single-atom N adsorbate on the Ir(211) facet by optB88-vdW//rev-vdW-DF2 (remark: the same calculation in rev-vdW-DF2 missed its lab check) → formation energy (against NH3(g) and H2(g)) 0.17 eV